Computed values

Formula	System	Functional	Remark	Work of separation on the CuAl2 side of the interface, with the CuAl2 interfacial layer left behind [J/m2]
the coincidence interface of Al-terminated θ-CuAl2(001) with N-terminated WC-type TaN(0001)	matched at 3:15 surface cells, rotated by 15°, TaN strained by 0.1% and -3.7%	r²SCAN+rVV10	not checked against measurements; an idealized interface; the partner is strained, as a thick film wouldn't be; a lower structure may exist	2.95
coincidence interface of Al-terminated θ-CuAl2(001) with O-terminated α-quartz SiO2(0001)	3:5 heterointerface supercell, azimuthal angle 15°, misfit strain of 3.5% and -0.4% accommodated in SiO2	PBEsol	not checked against measurements; an idealized interface; the partner is strained, as a thick film wouldn't be; a lower structure may exist; the partner has distorted; the bare oxygen-rich face may have a lower form	2.55
coincidence interface of Al-terminated θ-CuAl2(001) with TiN(001)	1:4 heterointerface supercell, azimuthal angle 0°, misfit strain of 0.3% and 0.3% accommodated in TiN	r²SCAN+rVV10	not checked against measurements; an idealized interface	2.92